DFT results

[HSE06 hybrid DFT] VO (P4/nmm, No. 129), neutral Vac_V, 32-site supercell (remark: doubtful): total magnetization of the cell = 11 Bohr magnetons, largest atomic spin magnetic moment = 2.514 Bohr magnetons
[TM] Ba2PtPd (P21/m), (100) surface, 17.1 Å film: work function = 2.67 eV